amorphous Hf$_{0.53}$Ta$_{0.25}$Al$_{0.22}$O$_{2.015}$ by r2SCAN+rVV10 (remark: a learned potential made the glass) → mass density 7.921 g/cm3, Young's modulus of elasticity 128 GPa, mean coordination of the cations 5.79, mean bond length ⟨d⟩ 2.018 Å, formation energy per atom -3.42 eV atom⁻¹
amorphous Si31Al23Sr23Zr23 oxynitride with 44% N by r2SCAN+rVV10 (remark: a learned potential made the glass) → mass density 3.971 g/cm3, Young's modulus of elasticity 111 GPa, mean coordination of the cations 5.05, mean bond length ⟨d⟩ 2.141 Å, formation energy per atom -2.40 eV atom⁻¹
amorphous Ta$_{0.6}$Hf$_{0.21}$Si$_{0.19}$O$_{2.3}$ by r2SCAN+rVV10 (remark: a learned potential made the glass) → mass density 6.755 g/cm3, Young's modulus of elasticity 87.1 GPa, mean coordination of the cations 5.36, mean bond length ⟨d⟩ 1.932 Å, formation energy per atom -3.12 eV atom⁻¹
amorphous In$_{0.5}$Sn$_{0.4}$Ga$_{0.1}$O$_{1.7}$ by r2SCAN+rVV10 (remark: a learned potential made the glass) → mass density 6.655 g/cm3, Young's modulus of elasticity 120 GPa, mean coordination of the cations 5.65, mean bond length ⟨d⟩ 2.102 Å, formation energy per atom -1.81 eV atom⁻¹